compound; space group; functional; remark; net magnetic moment [μB/atom]
δ-TiH2; Fm-3m; DFT-r2SCAN; the magnetic order is undecided; 0.1